DFT results

Task: estimate the LDA on r2SCAN+rVV10 geometries result for a shorted FeCAP made of (001)-oriented Pca21 Hf0.5Zr0.5O2 and Mo(110) electrodes (8 cation planes thick, ordered alloy, bcc Mo strained to fit the film, single domain, polarization counted from cubic fluorite, with Sn in place of all the outermost cations at its top interface, at the top electrode) (remark: the same calculation in r2SCAN+rVV10 missed its lab check; an interface reacted; includes any change in the interface's bonding).
Answer: n-type Schottky barrier for P away from the electrode relative to P toward it 0.58 eV